crystal	space group	method	ρ [g/cm^3]	decomposition energy ΔEd (compound minus competing phases) [meV atom⁻¹]	cohesive energy Ec [eV/atom]
BPF6	P1	r2SCAN+rVV10	2.35	17	4.66